First-principles data

Task: estimate the DFT (r2SCAN) result for a V(Sn) (q = 0) center in Sc6AlSn (No. 123) (32-atom supercell, elemental reference states).
Answer: formation enthalpy 4.24 eV

Task: estimate the PET-OMat-S (machine-learned potential) result for a Ni(Si) (q = 0) center (next to 5 Ni, 2 Ru and 6 Si) in RuNi3Si4 (No. 146) (32-atom supercell, elemental reference states).
Answer: formation enthalpy -0.35 eV

Q: What does DFT (PBEsol) give for a V(Cu) (q = 0) center (next to 6 Cu and 6 Pt) in Pt7Cu5 (No. 25) (36-atom cell, Cu-rich growth conditions)?
A: The formation enthalpy is 1.25 eV.

Task: estimate the DFT (PBEsol) result for a neutral Mg-on-Bi antisite in Mg4Bi3 (I-43d) (28-atom cell, Bi-rich).
Answer: formation enthalpy 0.89 eV

Q: What does DFT (LDA) give for a V(Mg) (q = 0) center in MgTi2C (No. 194) (32-atom supercell, elemental reference states) (remark: doubtful: it includes the strain energy of another functional's geometry)?
A: The formation enthalpy is 1.81 eV.

Q: What does hybrid DFT (HSE06) give for a Kr(i) (q = 0) center in SrMnTeO6 (No. 149) (27-atom supercell, elemental reference states)?
A: The formation enthalpy is 4.97 eV.

Task: estimate the hybrid DFT (HSE06) result for a neutral Ga-on-Ru antisite in RuPdGa2 (Fm-3m) (32-atom cell, from the pure elements) (remark: doubtful: it includes the strain energy of another functional's geometry).
Answer: formation enthalpy 1.92 eV

Q: What does DFT (r2SCAN) give for a neutral Pd-on-Ti antisite in TiRhPdCu (Pmmm) (32-atom cell, from the pure elements)?
A: The formation enthalpy is 2.32 eV.

Task: estimate the r²SCAN+D3(BJ) result for a F(i) (q = 0) center in Sn2GeS2Se4 (No. 156) (36-atom supercell, elemental reference states) (remark: doubtful: the cells may differ in a second way, such as a distortion that only some of them made, so their differences needn't come from the stated change).
Answer: formation enthalpy -2.44 eV

Q: What does SCAN+rVV10 give for a V(Te) (q = 0) center in NaAu3HfTe4 (No. 215) (36-atom supercell, elemental reference states) (remark: doubtful: it includes the strain energy of another functional's geometry)?
A: The formation enthalpy is 3.01 eV.

Task: estimate the hybrid DFT (HSE06) result for a neutral Si vacancy (site 4 of 4) in SnSi7Ge8 (P-42m) (32-atom cell, from the pure elements) (remark: doubtful: it includes the strain energy of another functional's geometry).
Answer: formation enthalpy 3.13 eV

Q: What does hybrid DFT (HSE06) give for a V(Sc) (q = 0) center (14-fold site) in Sc5Ge2Te2 (No. 64) (36-atom supercell, elemental reference states) (remark: doubtful: it includes the strain energy of another functional's geometry)?
A: The formation enthalpy is 1.34 eV.